According to r2SCAN meta-GGA, GaScSn in Cmcm has a mean atomic volume of 20.9 Å^3/atom.